Calculated properties

1. ordered LiIn0.5Al0.5Se2 in I-4: r²SCAN ΔHf -1.16 eV per atom
2. Ta2ZnGa2Al3 in P-4m2: r²SCAN ΔHf -0.25 eV per atom
3. Cr2O(PO4) in C2/c: HSE06 ΔHf -2.29 eV per atom
4. LiLaAlGe2 in P3m1: r²SCAN ΔHf -0.53 eV per atom
5. TiGeSi in Cmcm: r²SCAN ΔHf -0.47 eV per atom
6. Sr2HfS4 in Pbca: r2SCAN+rVV10 ΔHf -2.17 eV per atom
7. Au7ZnAl2 in I4/mmm: r²SCAN ΔHf -0.23 eV per atom
8. HoCd4 in Imma: r²SCAN ΔHf -0.24 eV per atom